crystal, symmetry, system, method, remark, result
Hf2MoFe3 intermetallic, "R-3m, #166", "neutral Hf on the Fe site, 24-atom cell", DFT-PBEsol, not the ground state, density of states within about 0.4 eV of the Fermi level 1.036 states/eV per atom; spin polarisation near the Fermi level -9.38 %; net spin moment of the cell 5.09 μB; largest spin moment on one atom 0.669 μB
copper aluminum telluride (Cu3AlTe4), "P-43m, #215", "Ga-on-Al substitution, 1 in 4", DFT-r2SCAN, -, density of states within about 0.4 eV of the Fermi level 0.493 states/eV per atom